First-principles data

Crystal, System, Functional, Remark, Al-Cl bond length in the transition state (breaking bond) [Å], "ν_imag of the transition state (magnitude, slab frozen) [cm^-1]", Bader charge on the adsorbate in the transition state (net) [e], Zero-point energy correction to the forward activation energy [eV]
reaction AlCl* → Al* + Cl* on Al-terminated D023-ZrAl3(110), -, rev-vdW-DF2, -, 2.81, 52, -0.64, -0.02
the reaction AlH(CH3)2Cl* → AlH(CH3)2* + Cl* on Al-terminated Ni2Al3(10-11), -, rev-vdW-DF2, an earlier saddle may be higher, 3.28, 35, -1.35, -0.01
the reaction Al(Me-amd)Cl2* → Al(Me-amd)Cl* + Cl* on Al/Ru-terminated RuAl(110), "Me-amd: N,N'-dimethylacetamidinate", rev-vdW-DF2, -, 2.62, 79, -0.18, 0.01